Compound, Space group, System, experiment, Method, Remark, Result
C19H14F6N2, "P-1, triclinic", at a pressure of 1.5 GPa, -, r2SCAN+D3(BJ), doubtful: the cell isn't fully relaxed, hole conductivity effective mass (directional harmonic mean) 3.609 mₑ
Mn2Co3Ni5, "P4/mmm, tetragonal", in the Mn2Pt3Ni5 lattice, -, r2SCAN meta-GGA, -, electronic density of states near the Fermi level (within about 0.2 eV) 0.881 states/eV per atom; spin polarization near the Fermi level -70.01 %; maximum site-projected spin moment 3.812 μB
Rb2Cu2STe, Amm2, -, -, DFT (PBEsol), -, calculated bandgap energy 1.34 eV
Cr2TaMoC4, Pmm2, Pmm2 order with 22% unlike pairs, -, TM, doubtful: it includes the strain energy of another functional's geometry, "E − E(Pmm2 order, 44% unlike pairs) -8.784 meV/atom"
Co2VSi2, "I4/mmm, tetragonal", in the Co2ZrSi2 lattice, -, r2SCAN meta-GGA, -, electronic density of states near the Fermi level (within about 0.2 eV) 0.661 states/eV per atom; spin polarization near the Fermi level 12.67 %; G_Hill 58.22 GPa; VRH Young's modulus 152.2 GPa; stiffness matrix element C11 196.1 GPa; stiffness matrix element C12 70.14 GPa
alpha-Zn3P2, -, at a pressure of 20 GPa, "Zn3P2 (P42/nmc) at ambient pressure: band gap 1.5 eV (300 K, direct)", HSE06 hybrid DFT, -, calculated bandgap energy 1.02 eV
Hf3NiO, "Cmcm, orthorhombic", -, -, DFT (PBEsol), -, electronic density of states near the Fermi level (within about 0.2 eV) 0.651 states/eV per atom; G_Hill 86.68 GPa; VRH Young's modulus 224.1 GPa; ν_H 0.293; polycrystalline longitudinal sound velocity 4.699 km s⁻¹; polycrystalline shear wave velocity 2.543 km s⁻¹
MgPb3Se2Te2, "Cmmm, orthorhombic", -, -, optB88-vdW, doubtful: it includes the strain energy of another functional's geometry, ΔE_f -0.65 eV/atom
W4Fe, I4/m, -, -, PBEsol+DMFT, -, calculated bandgap energy 0.00 eV
MgZn5Se2Te4, "P3m1, trigonal", ε_biax = -1.2% in the (0001) plane, -, DD-RSH-CAM, -, calculated lowest direct band-gap energy E_dir 1.879 eV
PNO2F6, "C2/m, monoclinic", -, -, PBEsol+D3(BJ), -, calculated lowest direct band-gap energy E_dir 3.357 eV
Rh5Cu2, "Immm, orthorhombic", -, -, DFT (PBEsol), "doubtful: the average over energy may be far from the value at the Fermi level itself, and can even change the other way", electronic density of states near the Fermi level (within about 0.2 eV) 1.291 states/eV per atom
SrPtSn2Ge, "I4mm, tetragonal", in the SrNiSn2Ge lattice, -, DFT (PBEsol), -, calculated bandgap energy 0.00 eV
Ru2NiCuAl2, "P4mm, tetragonal", at a pressure of 5 GPa, -, LAK, -, electronic density of states near the Fermi level (within about 0.4 eV) 0.787 states/eV per atom
Ta3Ru4Cu, "Pmmm, orthorhombic", +2% uniaxial deformation along [001], -, MACE-MPA-0 (machine-learned potential), -, strain energy 4.460 meV/atom; uniaxial stress σ (positive in tension) 4.679 GPa
LuIn2BiTe4, "P2/m, monoclinic", -, -, DFT (PBEsol), without LO-TO splitting, highest-frequency Γ mode without LO–TO splitting 128 cm-1
Mg6SnSiNF, "F-43m, cubic", -1.6% uniaxial deformation along [111], -, revTPSS, -, cell volume per atom 16.4 A^3/atom
AuAsS4, "C2/c, monoclinic", -, -, OFR2, -, calculated bandgap energy 0.90 eV
CdSbAs, "P3m1, trigonal", -, -, DFT (PBEsol), -, stiffness matrix element C33 77.88 GPa; stiffness matrix element C44 32.55 GPa; ν_H 0.311; polycrystalline longitudinal sound velocity 3.483 km s⁻¹; polycrystalline shear wave velocity 1.824 km s⁻¹; Debye temperature derived from elastic moduli 210.3 K
B2PAs, "R3m, rhombohedral", ε_biax = +1.2% in the (10-10) plane, -, DFT (PBEsol), -, softest optical mode frequency at q = 0 (negative if unstable) 177.8 cm-1; mean clamped-ion dielectric constant 9.675; mean long-wavelength refractive index 3.110
InSbTe2, "P4/mmm, tetragonal", -, -, DFT (PBEsol), -, softest optical mode frequency at q = 0 (negative if unstable) 32.42 cm-1
T′-La2CuO4, -, -, -, r2SCAN meta-GGA, -, electronic density of states near the Fermi level (within about 0.2 eV) 0.105 states/eV per atom
ordered Zr0.8Ti0.2N, "C2/m, monoclinic", -, -, SevenNet-0 (machine-learned potential), -, G_Hill 76.88 GPa; VRH Young's modulus 199.8 GPa; ν_H 0.300; polycrystalline longitudinal sound velocity 6.795 km s⁻¹; polycrystalline shear wave velocity 3.634 km s⁻¹; Debye temperature derived from elastic moduli 504.1 K
Hf2Ir3Ni3, Pmmm, -0.75% biaxial strain in the (010) plane, -, r2SCAN meta-GGA, -, maximum distance from Ir to its first-shell neighbors 2.730 Å; out-of-plane strain ε_⊥ for the (010) orientation 0.722 %
La2Mn2Al2C, "C2/m, monoclinic", -, -, MACE-MPA-0 (machine-learned potential), -, cell volume per atom 19.6 A^3/atom
Fe2Co2Si, "R-3m, rhombohedral", -, -, RPA@PBEsol, doubtful: it includes the strain energy of another functional's geometry, ΔE_f -0.22 eV/atom
AgGeBi2Te4, P2/m, at 2 GPa, -, optB88-vdW, -, electronic density of states near the Fermi level (within about 0.2 eV) 0.529 states/eV per atom
UPdAs2, "P4/nmm, tetragonal", -, -, DFT-LDA, -, magnetization M 0.27 μ_B/atom
KCuC2, "P4/mmm, tetragonal", -, -, HSE06 hybrid DFT, -, calculated bandgap energy 3.03 eV
LaAg4In, "Cmmm, orthorhombic", -, -, DFT-LDA, -, electronic density of states near the Fermi level (within about 0.2 eV) 0.497 states/eV per atom
Mg2CdZn2S5, "I-4m2, tetragonal", -, -, DFT (PBEsol), -, ΔE_f -1.00 eV/atom
AuCu3, "I4/mmm, tetragonal", +1.5% uniaxial deformation along [001], -, PET-OMat-S (machine-learned potential), -, strain energy 0.627 meV/atom; uniaxial stress σ (positive in tension) 1.030 GPa